Calculated properties

VOF3 (space group P21/c), electrons
functional: r2SCAN with spin–orbit coupling
remark: The electrons are so heavy that they may hop rather than move in bands, which the calculation assumes
peak thermoelectric power factor per relaxation time at 300 K: 3.0 ×10¹⁰ W/(m K² s)
peak thermoelectric power factor per relaxation time at 600 K: 2.0 ×10¹⁰ W/(m K² s)
peak thermoelectric power factor per relaxation time at 900 K: 1.6 ×10¹⁰ W/(m K² s)

NbCl4 (space group C2/m, #12), conduction-band electrons
functional: HSE06 with spin–orbit coupling
peak thermoelectric power factor per relaxation time at 300 K: 7.4 ×10¹⁰ W/(m K² s)
peak thermoelectric power factor per relaxation time at 600 K: 13 ×10¹⁰ W/(m K² s)
peak thermoelectric power factor per relaxation time at 900 K: 13 ×10¹⁰ W/(m K² s)